Computed values

When monoclinic Ba3Cd4Ge2 (C2/m, #12) is calculated with LDA (remark: doubtful: it includes the strain energy of another functional's geometry), the ΔHf is -0.43 eV/atom.
We ran HSE12 on orthorhombic BaSrAl4Se4Te4 (C222, #21) and found that its strong-absorption edge at α = 10 × 10⁴ cm⁻¹ is 4.125 eV, its R(589 nm) is 17.25 %, its n(589 nm) is 2.421, its extinction coefficient k at 589 nm is 0.000, its n(193 nm) is 2.439 and its extinction coefficient k at 193 nm is 2.194.